Calculations on Li$_{5}$PTe (space group P4/mmm) (lattice parameters set to Li$_{5}$PSe values) with WC yield a hole mass (harmonic mean over directions) of 0.429 m_e. With HSE, we obtain for Mn$_{6}$SiGeC$_{2}$ (space group I-42m) (+1% isotropic strain within the (001) plane) (remark: doubtful: it relaxed to a cell whose proportions differ from the given one's by over 8%) a density of states within about 0.2 eV of the Fermi level of 0.327 states/eV per atom, a spin polarisation near the Fermi level of -40.22 %, a largest spin moment on one atom of 3.857 μB, an energy relative to the unstrained cell of 2.038 meV/atom and a mean in-plane stress, positive in tension of 2.153 GPa. With PET-OMat-S (machine-learned potential), we obtain for YScAlIn3Te6 (space group P1) a shear modulus (Hill average) of 12.22 GPa, a Young's modulus (Hill average) of 31.54 GPa, a highest zone-centre vibration of the computed cell of 319.7 cm⁻¹, an energy relative to the C2 order with 40% unlike pairs of 19.80 meV/atom, a Poisson's ratio (Hill average) of 0.290 and a longitudinal speed of sound in a polycrystal of 2.762 km/s. With GGA-PBEsol, we obtain for HfSi$_{5}$N$_{8}$ (space group I-4) (+2% isotropic strain within the (001) plane) a volume of 10.7 Å³/atom.